Task: estimate the r2SCAN result for the (100) face of Li2AgAsS4 (I-42m) (13.9 Å film).
Answer: surface energy 0.51 J/m²

Task: estimate the HSEsol result for the (100) face of Sc4AsTe3 (I4/mmm) (14.2 Å film) (remark: doubtful: it includes the strain energy of another functional's geometry).
Answer: surface energy 0.49 J/m²

Task: estimate the r2SCAN+D3(BJ)-ATM result for the (11-20) face of CsNaCd2Sb2 (P-3m1) (7.3 Å film).
Answer: surface energy 0.46 J/m²

Q: What does PET-MAD-S 1.6 (machine-learned potential) give for the (001) face of CoNi2Se4 (C2/m) (10.6 Å film)?
A: The surface energy is 0.99 J/m².

Task: estimate the r2SCAN+D3(BJ)-ATM result for the (110) face of Mg2Zr2Ti (I4/mmm) (8.5 Å film).
Answer: surface energy 1.62 J/m²

Task: estimate the SevenNet-0 (machine-learned potential) result for the (100) face of Ag2SnS2Te (Cmc21) (12.3 Å film).
Answer: surface energy 0.12 J/m²

Q: What does r2SCAN give for the (010) face of GaAl2PSb2 (Cm) (6.3 Å film)?
A: The surface energy is 0.72 J/m².

Task: estimate the CHGNet 0.3.0 (machine-learned potential) result for the (010) face of M-type GdTaO4 (5.5 Å film).
Answer: surface energy 0.94 J/m²

Q: What does PET-OMat-S (machine-learned potential) give for the (110) face of MgLa2 (P4/mmm) (7.9 Å film)?
A: The surface energy is 0.62 J/m².

Task: estimate the PET-OMAD-S (machine-learned potential) result for the (10-10) face of AuCuSn2 (P-3m1) (7.3 Å film).
Answer: surface energy 0.74 J/m²

Q: What does MS2 give for the (10-10) face of YbMgSn (P-62m) (19.5 Å film) (remark: doubtful: it includes the strain energy of another functional's geometry)?
A: The surface energy is 1.08 J/m².

Q: What does r2SCAN give for the (100) face of RuCo2CuAl4 (I4/mmm) (5.9 Å film)?
A: The surface energy is 2.13 J/m².

Q: What does EAM (force field) give for the (10-10) face of W5Mo3 (R32) (6.1 Å film)?
A: The surface energy is 2.50 J/m².

Task: estimate the HSE06 result for the (010) face of Pb3TeO4I2 (Amm2) (8.6 Å film).
Answer: surface energy 0.41 J/m²

Task: estimate the HSE06 result for the (11-20) surface of Sc4PtCu2Al (R-3m) (9.2 Å film) (remark: doubtful: it includes the strain energy of another functional's geometry).
Answer: surface energy 1.34 J/m²

Task: estimate the r2SCAN result for the (11-20) face of Pb2CGe (R3m) (4.0 Å film) (remark: doubtful: it includes the strain energy of another functional's geometry).
Answer: surface energy 0.46 J/m²